Calculated properties

When Ba$_{2}$RuO$_{2}$Se$_{2}$ [C2/m] is calculated with DFT (r2SCAN), the E(VB) − E(VB−1) in the spin channel of the valence-band maximum is 0.14 eV.

We ran r2SCAN+U on KNiInF$_{6}$ [P$\bar{3}$1c] and found that its E(VB) − E(VB−1) in the spin channel of the valence-band maximum is 0.00 eV and its absolute energy difference between the majority- and minority-spin VBMs is 0.15 eV.

When Ba4PuCl10 [I4/m] is calculated with r2SCAN+rVV10, the E(VB) − E(VB−1) in the spin channel of the valence-band maximum is 0.00 eV.

When Li$_{2}$Mn$_{3}$PuS$_{6}$ [C2/m] is calculated with DFT (r2SCAN), the E(VB) − E(VB−1) in the spin channel of the valence-band maximum is 0.02 eV.

When Cu2FeGeTe4 [I-42m] is calculated with r2SCAN+rVV10, the E(VB) − E(VB−1) in the spin channel of the valence-band maximum is 0.06 eV.

When NpHAt$_{2}$ [R3m] is calculated with r2SCAN+rVV10, the E(VB) − E(VB−1) in the spin channel of the valence-band maximum is 0.00 eV.

When Cu$_{2}$PuO$_{2}$(PO$_{4}$)$_{2}$ [C2/m] is calculated with DFT (r2SCAN), the E(VB) − E(VB−1) in the spin channel of the valence-band maximum is 0.01 eV.

When C$_{28}$H$_{22}$CuN$_{4}$O$_{6}$ [P$\bar{1}$] is calculated with r2SCAN+rVV10, the E(VB) − E(VB−1) in the spin channel of the valence-band maximum is 0.23 eV and the absolute energy difference between the majority- and minority-spin VBMs is 0.16 eV.